r2SCAN predicts that magnesium zinc tin fluoride (Mg₂ZnSnF₈) (#65) has an energy offset between the first and second valence bands of 2.69 eV.